* orthorhombic Li2 N1 O2 P1 (Cmc2_1): the study of doping limits (r²SCAN+rVV10, against HSE06's band edges) EC − EF at the n-type doping limit 2.81 eV, p-type doping limit relative to the valence band maximum 1.54 eV, lower of the n-type and p-type doping limits 1.54 eV
* wurtzite indium monophosphide (P6_3mc): the study of doping limits (r²SCAN+rVV10, against HSE06's band edges) EC − EF at the n-type doping limit -0.77 eV, p-type doping limit relative to the valence band maximum -0.57 eV
* AgIn2PSe2 (I-4m2): the study of doping limits (r²SCAN+rVV10, against HSE06's band edges) EC − EF at the n-type doping limit -0.115 eV, p-type doping limit relative to the valence band maximum 0.44 eV
* tetragonal Ag2 Mg1 Si1 Te4 (I-42m): the study of doping limits (r²SCAN+rVV10, against HSE06's band edges) EC − EF at the n-type doping limit 0.877 eV, p-type doping limit relative to the valence band maximum 0.11 eV
* tetragonal Ca2 Cl2 O5 Ti2 (I4/mmm): the study of doping limits (r²SCAN+rVV10, against HSE06's band edges) EC − EF at the n-type doping limit -0.19 eV, p-type doping limit relative to the valence band maximum 1.25 eV
* hexagonal Br2 F1 La1 (P6_3/mmc): the study of doping limits (r²SCAN+rVV10, against HSE06's band edges) EC − EF at the n-type doping limit -0.32 eV
* orthorhombic Ca3 Ge1 O1 (Pnma): the study of doping limits (r²SCAN, against HSE06's band edges) EC − EF at the n-type doping limit -0.28 eV
* HoInO3 (P63cm): the study of doping limits (r²SCAN, against HSE06's band edges) EC − EF at the n-type doping limit -0.901 eV, p-type doping limit relative to the valence band maximum 0.96 eV
* SmScO3 (Pnma): the study of doping limits (r²SCAN, against HSE06's band edges) EC − EF at the n-type doping limit 0.63 eV, p-type doping limit relative to the valence band maximum 0.69 eV, lower of the n-type and p-type doping limits 0.63 eV
* chalcopyrite CuBSe2: the study of doping limits (r²SCAN+rVV10, against HSE06's band edges) EC − EF at the n-type doping limit 1.83 eV, p-type doping limit relative to the valence band maximum -1.02 eV
* trigonal Mg4 O9 Sb2 (P-3c1): the study of doping limits (r²SCAN, against HSE06's band edges) EC − EF at the n-type doping limit 0.13 eV, p-type doping limit relative to the valence band maximum 1.73 eV
* orthorhombic Cs1 Mg1 Tb1 Te3 (Cmcm): the study of doping limits (r²SCAN, against HSE06's band edges) EC − EF at the n-type doping limit -0.12 eV, p-type doping limit relative to the valence band maximum -0.01 eV
* monoclinic Cd1 Cu2 S2 Se2 Si1 (C2): the study of doping limits (r²SCAN+rVV10, against HSE06's band edges) EC − EF at the n-type doping limit 1.01 eV, p-type doping limit relative to the valence band maximum 0.06 eV, lower of the n-type and p-type doping limits 0.06 eV
* tetragonal Cu1 Li1 Se4 Tl2 (I-4): the study of doping limits (r²SCAN, against HSE06's band edges) EC − EF at the n-type doping limit -0.41 eV, p-type doping limit relative to the valence band maximum 0.20 eV, lower of the n-type and p-type doping limits -0.41 eV
* 3R-Lu2CCl2: the study of doping limits (r²SCAN+rVV10, against HSE06's band edges) EC − EF at the n-type doping limit -1.73 eV, p-type doping limit relative to the valence band maximum 0.60 eV
* monoclinic Al1 O5 Sr1 Ta1 (C2/c): the study of doping limits (r²SCAN, against HSE06's band edges) EC − EF at the n-type doping limit 0.46 eV, p-type doping limit relative to the valence band maximum 1.76 eV